Calculations on a neutral Cr antisite on the Al site (Cr_{Al}) (next to 11 Al and 1 Cr) in CrAl8 (space group No. 139) (27-atom cell) with r²SCAN (remark: doubtful) yield a net spin magnetic moment per cell of 11.46 μB.
Calculations on Sb replacing S (Sb_{S}) in Fr2MgS2 (space group No. 72) (1 in 12) with r²SCAN yield a net spin magnetic moment per cell of 1 μB and a largest on-site spin moment of 0.414 μB.
With LDA, we obtain for a neutral O vacancy defect (v_{O}) (3-fold site) in ScHf2NbO8 (space group No. 82) (24-atom cell) (remark: doubtful: a missing or small moment may come from starting with too little spin, or none) a net spin magnetic moment per cell of 0.001 μB and a largest on-site spin moment of 0.000 μB.
With LDA, we obtain for a neutral Cl vacancy defect (Va_{Cl}) (next to 2 Mg and 1 V) in MgV2Cl6 (space group No. 12) (27-atom cell) (remark: not the ground state) a net spin magnetic moment per cell of 19 μB and a largest on-site spin moment of 3.635 μB.
Calculations on a neutral Mn vacancy defect (v_{Mn}) in MnPd7 (space group No. 225) (32-atom cell) with r²SCAN (remark: not the ground state; doubtful) yield a net spin magnetic moment per cell of 23.91 μB.
With TASK, we obtain for Ru replacing Zn (Ru_{Zn}) in hexagonal zinc monoselenide (1 in 18) (remark: doubtful: a missing or small moment may come from starting with too little spin, or none) a net spin magnetic moment per cell of 2 μB and a largest on-site spin moment of 1.559 μB.
With r²SCAN, we obtain for Sb replacing Se (Sb_{Se}) in Na3NbS2Se2 (space group No. 42) (1 in 8) a net spin magnetic moment per cell of 0.999 μB and a largest on-site spin moment of 0.296 μB.
Calculations on Sc replacing Ti (Sc_{Ti}) in TiSn2S2Se4 (space group No. 164) (1 in 4) with LDA (remark: doubtful) yield a net spin magnetic moment per cell of 0.008 μB and a largest on-site spin moment of 0.001 μB.